compound & space group & method & valence-band spin-splitting energy [meV] & valence-band spin-splitting coefficient α [eV Å] & SOC-induced conduction-band spin splitting [meV] & spin-splitting coefficient α$_{CB}$ [eV Å] \\
\hline
NaY(CN$_{2}$)$_{2}$ & Pbcn, No. 60 & r2SCAN with spin–orbit coupling & 0.00 & 0.00 & 0.00 & 0.00 \\
Cs$_{4}$Ge(P$_{2}$S$_{6}$)$_{2}$ & C2/c, No. 15 & r2SCAN with spin–orbit coupling & 0.00 & 0.00 & 0.00 & 0.00 \\
C$_{10}$H$_{20}$CaN$_{2}$O$_{8}$S$_{2}$ & P$\bar{1}$, No. 2 & r2SCAN with spin–orbit coupling & 0.00 & 0.00 & 0.00 & 0.00 \\
FrLi$_{3}$Cl$_{4}$ & Cmcm, No. 63 & r2SCAN with spin–orbit coupling & 0.00 & 0.00 & 0.00 & 0.00 \\
K$_{2}$ZrS$_{3}$ & Cmcm, No. 63 & r2SCAN with spin–orbit coupling & 0.00 & 0.00 & 0.00 & 0.00 \\
Bi$_{2}$RhS$_{4}$Cl & C2/m, No. 12 & r2SCAN with spin–orbit coupling & 0.00 & 0.00 & 0.00 & 0.00 \\
RbNaAgH$_{3}$ & P2$_{1}$/m, No. 11 & r2SCAN with spin–orbit coupling & 0.00 & 0.00 & 0.00 & 0.00 \\
InGaO$_{3}$ & R$\bar{3}$, No. 148 & r2SCAN with spin–orbit coupling & 0.00 & 0.00 & 0.00 & 0.00 \\